Calculations on Si-site W at the coincidence heterointerface of CoSi2(111) (Si termination) with TaN(0001) (WC prototype, N termination) (most stable site, solute coverage 1 atom per 0.86 nm², 7:12 coincidence cell, 10.9° rotation, TaN strained -2.2% and -2.2%) with DFT-r2SCAN (remark: an idealized interface, with no sites tried inside the TaN; a lower structure may exist; the clean interface may be only metastable) yield a distance from the W solute to the nearest N atom of 1.88 angstrom, a distance from the W solute to the nearest Co atom of 2.40 angstrom, a Bader charge of the tungsten solute of 1.67 e, an atomic magnetic moment of the W solute, Hirshfeld partitioning of 0.00 μB and an atomic volume of the W solute (Voronoi) of 10.7 Å^3.